| formula | space group | theory | remark | mixing energy relative to Pb₂SSe and Cd₂SSe in the P4/mmm structure [meV atom⁻¹] |
|---|---|---|---|---|
| Cd1 Pb3 S2 Se2 | I4/mmm | r2SCAN+rVV10 | doubtful: it includes the strain energy of another functional's geometry | 27.05 |